Computed values

DFT-PBE predicts that MgSnSi2O7 (space group C2) has an average of the 4 shortest interatomic distances from the Mg site of 2.081 Å.
DFT-PBEsol gives monoclinic Ge1 Li4 Mg2 O8 Si1 (space group Pm, #6) an average of the 4 shortest interatomic distances from the Mg site of 1.979 Å.
DFT-PBEsol gives monoclinic Mg4 S1 Se1 Te2 (space group Cm, #8) an average of the 4 shortest interatomic distances from the Mg site of 2.653 Å.
DFT-r2SCAN gives Mg3Zn2S3Se2 (space group Cm) an average of the 4 shortest interatomic distances from the Mg site of 2.489 Å.
DFT (LDA) gives monoclinic Hg1 Mg2 S2 Se1 (space group Cm, #8) an average of the 4 shortest interatomic distances from the Mg site of 2.463 Å.
DFT-PBE predicts that monoclinic Cd5 Mg5 S2 Se8 (space group Cm, #8) has an average of the 4 shortest interatomic distances from the Mg site of 2.577 Å.
DFT-r2SCAN predicts that Cd6MgSeTe6 (space group Cm) has an average of the 4 shortest interatomic distances from the Mg site of 2.786 Å.
DFT-PBEsol gives MgGa2S2Se2 (space group C2) an average of the 4 shortest interatomic distances from the Mg site of 2.520 Å.
DFT-PBE predicts that monoclinic Cd1 Mg4 O6 Zn1 (space group Cm, #8) has an average of the 4 shortest interatomic distances from the Mg site of 2.025 Å.
DFT-PBE gives monoclinic magnesium germanium nitride (space group P2_1/c, #14) an average of the 4 shortest interatomic distances from the Mg site of 2.090 Å.
DFT-PBEsol gives Mg4TeSSe2 (space group Pm) an average of the 4 shortest interatomic distances from the Mg site of 2.597 Å.
DFT-PBEsol predicts that monoclinic Hg2 Mg2 Se1 Te3 (space group Pm, #6) has an average of the 4 shortest interatomic distances from the Mg site of 2.749 Å.
DFT-PBE gives monoclinic magnesium metaphosphate (space group C2/c, #15) an average of the 4 shortest interatomic distances from the Mg site of 2.056 Å.